First-principles data

## amorphous SiO2 with 4.1 OH per nm², reaction [C2H3O2]* + RuCpEt(CO)2 → [C2H3O2]Ru(C5H5)Et(CO)* + CO (RuCpEt(CO)2 = dicarbonyl(cyclopentadienyl)(ethyl)ruthenium) at a full inhibitor layer of acetic acid (bound by AcOH + OH* → C2H3O2* + H2O; 3.4 per nm²), 1.45 nm² cell, gas at 10 Pa
transition-state theory on rev-vdW-DF2//r²SCAN+rVV10 results
remark: not checked against measurements; an unconfirmed saddle; one patch of a glass that a learned potential made; the slab has a lower form; with estimated vibrations
log10 of the net rate per site in s⁻¹, ignoring competing reactions (150 °C): -23.0
log10 of the net rate per site in s⁻¹, ignoring competing reactions (250 °C): -18.9
log10 of the net rate per site in s⁻¹, ignoring competing reactions (350 °C): -16.0

## amorphous Al2O3 with 7.2 OH per nm², reaction [C7H5O2]* + MoCl5 → Cl* + [C7H5O2]MoCl4* at a full inhibitor layer of benzoic acid (bound by PhCOOH + OH* → C7H5O2* + H2O; 4.5 per nm²), 1.11 nm² cell, gas at 10 Pa
transition-state theory on rev-vdW-DF2//r²SCAN+rVV10 results
remark: not checked against measurements; from a constrained structure, not a true saddle; one patch of a glass that a learned potential made; the final products' energy is unknown; the slab has a lower form; with estimated vibrations
log10 of the net rate per site in s⁻¹, ignoring competing reactions (250 °C): -37.6
log10 of the net rate per site in s⁻¹, ignoring competing reactions (400 °C): -29.7
log10 of the net rate per site in s⁻¹, ignoring competing reactions (550 °C): -24.7

## bare Cu(110), MoCl5 adsorbed on a full inhibitor layer of (dimethylamino)trimethylsilane (bound by SiMe3(NMe2) → SiC5H14N* + ½ H2; 1.9 per nm²), less one molecule per cell,, 1.08 nm² cell
transition-state theory on optB88-vdW//r²SCAN+rVV10 results
remark: not checked against measurements; the inhibitors move aside, over an unknown barrier; with estimated vibrations
Arrhenius activation energy of molecular desorption (400 °C): 4.02 eV
log10 of the rate constant of molecular desorption in s⁻¹ (250 °C): -20.5
log10 of the rate constant of molecular desorption in s⁻¹ (400 °C): -11.8
log10 of the rate constant of molecular desorption in s⁻¹ (550 °C): -6.3

## bare TiN(100), reaction MoCl5 → MoCl4* + Cl* at a full inhibitor layer of octylphosphonic acid (bound by OctPO3H2 → PC8H18O3* + ½ H2; 5.0 per nm²), less one molecule per cell,, 1.78 nm² cell
r²SCAN+rVV10 results
remark: not checked against measurements; a product has no bond to the surface, and might desorb
reaction energy (from the separated reactants to the adsorbed products): -2.10 eV

## bare W(110), dichlorobis(cyclopentadienyl)hafnium adsorbed on a full inhibitor layer of butanethiol (bound by BuSH → C4H9S* + ½ H2; 6.1 per nm²), less one molecule per cell,, 1.48 nm² cell
r²SCAN+rVV10 results
remark: not checked against measurements; the reference layer relaxed to a lower form
molecular adsorption energy (negative if bound): -0.63 eV

## clean Mo(110), reaction [C4H9S]* + MoO2Br2 → Br* + [C4H9S]MoO2Br* at a full inhibitor layer of butanethiol (bound by BuSH → C4H9S* + ½ H2; 5.9 per nm²), 1.54 nm² slab cell, gas phase at 10 Pa
transition-state theory on r²SCAN+rVV10 results
remark: not checked against measurements; from a constrained structure, not a true saddle; the adsorbed precursor is ionized, so this holds only at about one per cell; the top may be a constrained point on the way into the layer; with estimated vibrations
log10 of the prefactor of the reaction from the adsorbed state in s⁻¹ (400 °C): 12.4
log10 of the rate constant of the reaction from the adsorbed state in s⁻¹ (400 °C): -1.9

## a-HfO2 with a surface OH coverage of 6.7 per nm², reaction O-H* + ZrCl4 → O-ZrCl3* + HCl at a full inhibitor layer of (dimethylamino)trimethylsilane (bound by SiMe3(NMe2) + H* → SiC3H9* + C2H7N; 2.5 per nm²), less one molecule per cell,, 1.19 nm² slab cell, gas phase at 10 Pa
transition-state theory on rev-vdW-DF2//r²SCAN+rVV10 results
remark: not checked against measurements; one patch of a glass that a learned potential made; with estimated vibrations
log10 of the net rate per site in s⁻¹, ignoring competing reactions (150 °C): 4.1
log10 of the net rate per site in s⁻¹, ignoring competing reactions (250 °C): 4.2
log10 of the net rate per site in s⁻¹, ignoring competing reactions (350 °C): 4.1

## clean Ru(0001), reaction C8H20NSi* → CH2* + C7H18NSi* at a full inhibitor layer of (tert-butyl)(dimethylamino)dimethylsilane (bound by SiMe2(tBu)(NMe2) → SiC8H20N* + ½ H2; 1.9 per nm²), 1.57 nm² supercell
r²SCAN+rVV10 results
remark: this method missed its lab check on layers' densities and losses; other bonds change too
activation barrier: 0.50 eV

## (0001) surface of wurtzite CoO bearing 5.7 bridging OH groups per square nanometre, representing cobalt native oxide, reaction Mo(cht)(CO)3 → C10H7MoO3* + H* (by C-H scission, and then H2O leaves to the gas, taking the surface's OH with it; Mo(cht)(CO)3 = tricarbonyl(cycloheptatriene)molybdenum), 1.40 nm² supercell
HSE06-D3(BJ)//r²SCAN+rVV10 results
remark: r2SCAN+rVV10 missed its lab check on barriers; a lower path may exist; includes a rearrangement of the surface; the adsorbed molecule has a nearly broken bond
activation barrier (from the adsorbed state): 1.56 eV

## pristine TiC(100) against an amorphous SiO2 surface carrying 4.1 OH groups per nm², initial uptake of (cyclopentadienyl)tris(dimethylamido)hafnium with no inhibitor, precursor partial pressure 10 Pa
transition-state theory on r²SCAN+rVV10 (no better than guessing on published processes) results
remark: this method missed its lab check on sticking probabilities; first steps on ideal surfaces, not a film's selectivity; one patch of a glass that a learned potential made; the limits are for a further step that takes 1 s or no time; the slab has a lower form; this approach missed its lab check on selectivity; uptake on TiC(100) is rough
lower limit of log10 of the uptake rate on TiC(100) over that on SiO2 (150 °C): -1.6
lower limit of log10 of the uptake rate on TiC(100) over that on SiO2 (250 °C): -5.8
lower limit of log10 of the uptake rate on TiC(100) over that on SiO2 (350 °C): -8.7
upper limit of log10 of the uptake rate on TiC(100) over that on SiO2 (150 °C): 0.0
upper limit of log10 of the uptake rate on TiC(100) over that on SiO2 (250 °C): -0.3
upper limit of log10 of the uptake rate on TiC(100) over that on SiO2 (350 °C): -1.7

## hydroxylated hexagonal La2O3(0001) (10.0 OH/nm²), reaction [C6H6N]* + MoCl5 → Cl* + [C6H6N]MoCl4 at a full inhibitor layer of aniline (bound by aniline + OH* → C6H6N* + H2O; 3.3 per nm²), less one molecule per cell,, 1.20 nm² slab cell, gas phase at 10 Pa
transition-state theory on rev-vdW-DF2//r²SCAN+rVV10 results
remark: not checked against measurements; in the adsorbed product the ligand only bridges to the surface; the adsorbed precursor is ionized, so this holds only at about one per cell; the slab has a lower form; the surface has many forms, and lower ones may exist; with estimated vibrations
log10 of the net rate per site in s⁻¹, ignoring competing reactions (250 °C): 4.1
log10 of the net rate per site in s⁻¹, ignoring competing reactions (400 °C): 3.9
log10 of the net rate per site in s⁻¹, ignoring competing reactions (550 °C): 3.3

## Si(100)-(2×1), with one NH2 and one H on each dimer, and every NH2 on the same side of the row, tetrakis(ethylmethylamido)hafnium adsorbed, 1.18 nm² cell, gas at 10 Pa
transition-state theory on rev-vdW-DF2//r²SCAN+rVV10 results
remark: not checked against measurements; crowded by its periodic images
log10 of the equilibrium fractional coverage by the intact molecule, ignoring reactions (250 °C): -9.9